dissociation of adsorbed CO2 into adsorbed CO and O on Mo(111)
functional: optB88-vdW//rev-vdW-DF2
remark: not checked against measurements
Δ_rE for separately adsorbed species: -0.52 eV